DFT (PBEsol) predicts that MgNi2Te3 [P6_322, hexagonal] has an electronic density of states near the Fermi level (within about 0.4 eV) of 0.589 states/eV per atom, a modulus of rigidity (Hill average) of 23.29 GPa, a modulus of elasticity (Hill average) of 63.83 GPa, a highest Gamma-point phonon wavenumber of the calculated cell of 287.4 cm-1, a ν_VRH of 0.370 and a vL (polycrystal) of 3.962 km/s. DFT (PBEsol) predicts that phosphorus incorporated on the carbon sublattice (next to 2 Ta and 4 Ti) in Ti2TaNbC4 [Pmmm, orthorhombic] (1-in-16 replacement) has an electronic density of states near the Fermi level (within about 0.4 eV) of 0.305 states/eV per atom.